Simulation summary

formula & space group & functional & formation energy per atom [eV/atom] & experiment \\
\hline
LiLuO$_6$Si$_2$ & C2/c & r²SCAN & -3.17 & - \\
Co$_2$H$_6$HfLi & Fm$\bar{3}$m & r²SCAN & -0.27 & - \\
α-palladium(II) chloride & - & optB86b-vdW & -0.60 & formation enthalpy -163 kJ/mol (orthorhombic) \\
AuCl$_4$PdRb & P4/mmm & r²SCAN & -0.87 & - \\